Formula; Case; Functional; Areal ballistic conductance for transport normal to the (001) plane [×10¹⁵ S/m²]; Areal ballistic conductance for transport normal to the (100) plane [×10¹⁵ S/m²]; Areal ballistic conductance for transport normal to the (010) plane [×10¹⁵ S/m²]; Areal ballistic conductance for transport normal to the (110) plane [×10¹⁵ S/m²]; Areal ballistic conductance for transport normal to the (101) plane [×10¹⁵ S/m²]; Areal ballistic conductance for transport normal to the (011) plane [×10¹⁵ S/m²]
orthorhombic dinickel germanide; r2SCAN structure, axes b < a < c; PBEsol; 0.568; 0.645; 0.615; 0.642; 0.632; 0.610